Calculated properties

We ran r²SCAN on Al_Ga–Li_Ga in gallium nitride (total magnetic moment 1 μB for q = -1 and 0 μB for q = -2) (remark: such values missed their lab check) and found that its effective vibrational energy ħΩ of the charge -1 state along the -1/-2 configuration coordinate is 30 meV, its lattice relaxation energy in charge state -2, starting from the relaxed structure of charge state -1 is 0.58 eV, its HR factor, q = -2, starting at the q = -1 geometry is 11, its effective vibrational energy ħΩ of the charge -2 state along the -1/-2 configuration coordinate is 45 meV and its luminescence band width at 0 K for capture of an electron by the defect with charge -1 is 0.45 eV.